DFT results

compound  symmetry  theory  result
rhenium osmium boride (Re5Os2B4)  R-3m  r2SCAN  density 17.61 g/cm³; cohesive energy 7.35 eV/atom; states at Fermi level 0.413 per eV per atom
silver lanthanum oxide (AgLaO2)  P6_3/mmc  PBE  density 5.86 g/cm³; energy above competing phases -22 meV/atom; cohesive energy 5.45 eV/atom